- bond-breaking step HCHO* → HCO* + hydrogen adatom on molybdenum (110) with a preadsorbed CO density of 12.5 nm⁻², supercell area of 1.12 nm²: harmonic transition-state theory on rev-vdW-DF2 (remark: this method missed its lab check on clean surfaces' barriers; the barrier may be too high, as the path starts above the reactants' lowest state; any barrier to entering the layer is left out) log10 of the reactive sticking coefficient at 300 °C, neglecting site blocking by the layer -0.4